First-principles data

According to r2SCAN, Au4PbSnP4 (space group Amm2) (at 1 GPa) has a DOS at the Fermi level of 0.318 states/eV per atom.
At the LDA level, Cd₂BiBr (space group No. 187) shows a DOS at the Fermi level of 0.469 states/eV per atom and a mean Fermi velocity ⟨vF⟩ of 6.231 10⁵ m/s.
At the PBE level, ZrNbN₂ (space group No. 156) (sheared by +0.75% between the [11̄00] and [0001] axes) shows a DOS at the Fermi level of 0.822 states/eV per atom, a mean Fermi velocity ⟨vF⟩ of 2.623 10⁵ m/s, a total energy per atom referenced to zero strain of 0.103 meV atom⁻¹ and a shearing stress of 0.307 GPa.
According to LDA, Bi2Te3-type indium(III) telluride (space group No. 166) has a DOS at the Fermi level of 0.255 states/eV per atom.
At the PBEsol level, NaVSe₂ (space group No. 166) shows a DOS at the Fermi level of 1.559 states/eV per atom, a mean Fermi velocity ⟨vF⟩ of 1.014 10⁵ m/s, a spin polarization around the Fermi energy of 100 % and a largest on-site spin moment of 1.815 μ_B.
According to rVV10, Ge₂InGaTe₅ (space group No. 156) (at a pressure of 3 GPa) has a DOS at the Fermi level of 0.383 states/eV per atom.
At the PBE level, Y₃CeO₄ (space group No. 38) (at a pressure of 15 GPa) (remark: doubtful) shows a DOS at the Fermi level of 0.819 states/eV per atom and a largest on-site spin moment of 0.362 μ_B.
At the PBE+D4 level, CaCu₅ (space group No. 216) (remark: doubtful) shows a DOS at the Fermi level of 0.575 states/eV per atom.
At the optB88-vdW level, manganese selenide (space group No. 194) (remark: not the ground state) shows a DOS at the Fermi level of 0.733 states/eV per atom, a mean Fermi velocity ⟨vF⟩ of 3.351 10⁵ m/s, a spin polarization around the Fermi energy of 25.99 % and a largest on-site spin moment of 4.341 μ_B.
According to PBE, Co4FePt3 (space group I4/mmm) has a DOS at the Fermi level of 1.191 states/eV per atom and a largest on-site spin moment of 2.988 μ_B.
At the PBE level, Sr2ZrNbO6 (space group P4/mmm) shows a DOS at the Fermi level of 0.256 states/eV per atom, an arithmetic mean of the Voigt and Reuss shear moduli of 80.59 GPa, a polycrystalline Young's modulus (Hill) of 207.4 GPa, an elastic stiffness constant C11 of 263.7 GPa, an elastic stiffness constant C12 of 140.6 GPa and an elastic stiffness constant C13 of 81.51 GPa.
According to PBE+rVV10L, Zr₃N (space group No. 167) has a DOS at the Fermi level of 0.822 states/eV per atom.